Q: What does MACE-MPA-0 (machine-learned potential) give for tetragonal HfTe (space group I4₁md) (applied [110]–[001] shear of +2.25%)?
A: The lowest optical phonon frequency at Γ (imaginary shown as negative) is 84.52 cm^-1.

Q: What does PBEsol give for monoclinic SrPbCdO₂ICl (space group Cm)?
A: The lowest optical phonon frequency at Γ (imaginary shown as negative) is 51.38 cm^-1.

Q: What does r²SCAN+SOC give for tetragonal AgAl₅ (space group P4/mmm)?
A: The mean atomic volume is 16.1 Å3/atom.

Q: What does PBEsol+DMFT give for WC-type MoP?
A: The long-time d-shell moment in the paramagnet (maximum over sites) is 0.049 μ_B, the max. instantaneous d moment is 1.715 μ_B and the ratio of the quasiparticle effective mass to the band mass is 1.091.

Q: What does LDA give for monoclinic Mg₂ZrO₄ (space group C2/m)?
A: The lowest optical phonon frequency at Γ (imaginary shown as negative) is 155.3 cm^-1.

Q: What does LAK give for TaGe2 (space group P6222) (at 10 GPa)?
A: The DOS near EF (about ±0.2 eV) is 0.330 states/eV per atom.

Q: What does HSE06 give for rhombohedral BaCaAsBr (space group R3̄m)?
A: The calculated minimum direct band gap is 2.833 eV.

Task: estimate the mBEEF result for rhombohedral Ca₂SbBr (space group R3̄m).
Answer: ΔEf -1.54 eV atom⁻¹